Calculated properties

Compound & Space group & Case & Method & Result \\
\hline
Mo$_{2}$Sb$_{3}$P$_{2}$ & No. 2 & - & r²SCAN+rVV10 & theoretical band gap 0.00 eV \\
BaPd$_{6}$TiS$_{8}$ & No. 200 & - & r2SCAN meta-GGA & theoretical density 6.03 g/cc; cohesive energy (E$_{coh}$) 4.28 eV atom⁻¹; total density of states (TDOS) at E$_{F}$ 0.52 per eV per atom \\
HfPdGe & No. 186 & - & r2SCAN meta-GGA & heat of formation -0.78 eV atom⁻¹ \\
Ni$_{2}$Fe$_{2}$O$_{3}$(TeO$_{3}$)$_{2}$ & No. 150 & - & r²SCAN+U+rVV10 & volume 12.9 Å3/atom \\
K$_{3}$BN$_{2}$ & No. 194 & spin-paired calculation & r2SCAN meta-GGA & theoretical density 2.06 g/cc; cohesive energy (E$_{coh}$) 3.62 eV atom⁻¹ \\
SrCoN & No. 139 & - & r2SCAN meta-GGA & theoretical density 4.92 g/cc; formation energy with respect to competing phases 62 meV per atom; cohesive energy (E$_{coh}$) 4.30 eV atom⁻¹ \\
SrTh2H6 & P-3m1 & - & derived from the RPA on the volume (on r²SCAN's orbitals) & density calculated in the random-phase approximation 7.33 g/cc \\
Sr$_{2}$In$_{3}$N$_{2}$ & No. 10 & - & r2SCAN meta-GGA & theoretical band gap 0.00 eV \\